Si(111)–SiO2 interface, interstitial H (charge -1; 0.6 Å into the amorphous SiO2 from the interface; nearest its centre are H at 0.0 Å, Si at 1.5 Å and O at 2.3 Å) in a stack / PBEsol on HSE06 geometries (remark: atoms' shifts narrowly missed their lab check; one small model of the interface; a lower structure may be missing) / change in initial-state O 1s binding energy caused by the defect at one atom 3.0 Å from its centre -0.37 eV / change in initial-state O 1s binding energy caused by the defect at one atom 3.1 Å from its centre -0.31 eV / change in initial-state Si 2p binding energy caused by the defect at one atom 3.1 Å from its centre -0.43 eV / change in initial-state Si 2p binding energy caused by the defect at one atom 3.4 Å from its centre -0.31 eV / change in initial-state O 1s binding energy caused by the defect at one atom 3.5 Å from its centre -0.27 eV / change in initial-state Si 2p binding energy caused by the defect at one atom 3.6 Å from its centre -0.29 eV